Compound	Space group	System	Method	Remark	Result	measured
W2SrO6	C2/m	-1.5% (001) biaxial strain	HSE	-	lowest optical phonon at the zone centre (negative if imaginary) 111.9 cm⁻¹	-
ordered Ga0.25Sc0.5Al0.25N	Pmmm	-	LDA	doubtful: the gap is so narrow that the bands may be inverted	hole mass (harmonic mean over directions) 0.280 m_e	-
CrB-type YSi	Cmcm	-3% uniaxial strain along [010]	GGA-PBEsol	-	volume 20.6 Å³/atom	-
CsCl-type RuTi	-	-	PBEsol+SOC	-	computed band gap 0.00 eV	band gap 0 eV (B2, a metal, no gap)